crystal & space group & theory & calculated band gap [eV] \\
\hline
Gd1 Pd2 Si2 & I4/mmm & PBEsol+U & 0.00 \\